DFT results

crystal	functional	remark	magnetization [T]
ahrensite (iron(II) orthosilicate)	r2SCAN+U	the magnetic order is undecided	0.66